First-principles data

GGA-PBEsol gives trigonal AlFe2 in P-3m1 an enthalpy of formation of -0.2 eV/atom.
HSE gives monoclinic tungsten diarsenide (WAs2) in C2/m (remark: doubtful: it includes the strain energy of another functional's geometry) an enthalpy of formation of -0.1 eV/atom.
PET-OMAD-S+D3(BJ) (machine-learned potential) gives monoclinic ordered CdSe0.75Te0.25 in Cm an enthalpy of formation of -0.4 eV/atom.
PET-OMat-S (machine-learned potential) gives tetragonal CuGe2Hf in P4/nmm an enthalpy of formation of -0.4 eV/atom.
r²SCAN predicts that orthorhombic AlAu2Ba6 in Fmmm has an enthalpy of formation of -0.4 eV/atom.
r2SCAN+D3(BJ) predicts that Ta2CSb2 in R-3m has an enthalpy of formation of -0.3 eV/atom.
SG4 predicts that orthorhombic Ba2H2Se3TeY2 in Fmmm has an enthalpy of formation of -1.4 eV/atom.
vdW-DF predicts that IrPt2B2 in C2/m (remark: doubtful: it includes the strain energy of another functional's geometry) has an enthalpy of formation of -0.1 eV/atom.